{"formula": "RhPdAs", "case": "(100) slab, ~8 Å thick, indexed on the ordered crystal's axes, outermost Rh replaced by Co", "xc": "DFT (r2SCAN)", "net spin moment [μ_B/atom]": 0.20}
{"formula": "EuSeS", "sg": "Cm", "xc": "DFT-PBEsol", "net spin moment [μ_B/atom]": 2.00}